Simulation summary

Task: estimate the MACE-MPA-0 (machine-learned potential) result for the (100) surface of anatase-type zirconium(IV) oxide (6.0 Å thick layer).
Answer: surface energy σ 0.83 J m-2
Experimentally, ZrO2 (monoclinic, P21/c) has a mean surface energy of 1.9 J/m² (surface enthalpy, derived from experimental data).